## α-cristobalite SiO2(101) with 4.9 single silanols per nm², C atom (in C6H18N3O3Sn; bonded to 2 H, N and O) of the adsorbed product of the step O-Sn(NMe2)3* + O3 → O-Sn(NMe2)2(NMeCH2-OOOH)* (earlier: Sn(NMe2)4 binds at O-H and loses NMe2 as HNMe2), coverage 0.61 per nm²
HSE06 ΔSCF on r²SCAN+rVV10 geometries results
remark: not checked against measurements; the product may have lower forms
C 1s XPS peak shift in binding energy, referenced to the C site bonded to 3 H and N in the gas-phase TDMASn precursor: 2.31 eV

## amorphous In-Ga-Zn oxide (In:Ga:Zn = 2:1:2), O atom (bonded to 2 In and 1 Zn at 1.88 to 2.17 Å), defect-free, quenched sample 1
LAK on r²SCAN geometries results
remark: such values missed their lab check; a learned potential made the glass
oxygen-17 quadrupolar coupling C_Q: 2.60 MHz